Task: estimate the HISS+SOC result for La6Cu2SiGeSe14 [P3, No. 143].
Answer: mixing enthalpy with respect to P63 La3CuSiSe7 and P63 La3CuGeSe7 0.143 meV/atom